| crystal | space group | functional | energy of formation [eV/atom] |
|---|---|---|---|
| NiMoTa$_2$ | No. 123 | PET-OMat-S (machine-learned potential) | -0.15 |
| Na$_4$Se$_3$S | No. 156 | MACE-MPA-0 (machine-learned potential) | -0.83 |